{"formula": "one N atom replacing one O atom in a-InGaZnO4", "case": "mean value over the sites", "xc": "DD-PBE0", "remark": "a learned potential made the glass; not checked against measurements, and a related check on crystals missed", "(−/+) thermodynamic transition level below the conduction band edge [eV]": 1.34, "(−/+) thermodynamic transition level above the valence band edge [eV]": 2.09}